First-principles data

When MgAsP (space group Pna2$_{1}$, no. 33) is calculated with MACE-MPA-0 (machine-learned potential), the Voigt–Reuss–Hill shear modulus is 17.13 GPa, the VRH-averaged elastic modulus E is 46.60 GPa, the alloy formation enthalpy from the Pna21 parent compounds MgP$_{2}$ and MgAs$_{2}$ is 29.49 meV/atom, the polycrystalline Poisson's ratio ν (Hill average) is 0.360, the aggregate compressional wave velocity V$_{P}$ is 5.240 km/s and the transverse wave speed c$_{T}$ in a polycrystalline solid is 2.450 km/s.
When Ti$_{3}$Ta(100) surface (space group Imm2, no. 44) (5.6-Å-thick slab) is calculated with SOGGA, the N(E) within ~0.2 eV of E$_{F}$ is 1.720 states/eV per atom.
We ran DFT (PBEsol) on a (100) thin film of CaAuZn$_{3}$ (~8 Å thick, outermost Au replaced by Ag) and found that its E$_{vac}$ − E$_{F}$ is 3.65 eV.
When Heusler Co$_{2}$MnGa(110) surface (space group Fm$\bar{3}$m, no. 225) (6.0-Å-thick slab) is calculated with rSCAN, the N(E) within ~0.2 eV of E$_{F}$ is 0.936 states/eV per atom, the spin polarisation near the Fermi level is -19.96 % and the highest spin magnetic moment among all atomic sites is 3.469 μB.
When Zr$_{4}$NiZn$_{3}$ (space group P4/mmm, no. 123) is calculated with SevenNet-0 (machine-learned potential), the volume per atom is 18.1 Å³ per atom.
We ran HISS+SOC on KTlSe$_{3}$(110) surface (space group Cmc2$_{1}$, no. 36) (6.0-Å-thick slab) and found that its theoretical direct gap E$_{g}$,dir is 2.607 eV.
Experiment gives bulk LaZnPO (P4/nmm) a band gap of 1.5 eV (approximate). We ran DFT (r2SCAN) on LaZnPO(100) surface (space group P4/nmm, no. 129) (12.0-Å-thick slab) and found that its theoretical band-gap energy is 1.42 eV.
We ran DFT (r2SCAN) on SrScIn(100) surface (space group P4/nmm, no. 129) (12.3-Å-thick slab) and found that its EA is 3.14 eV.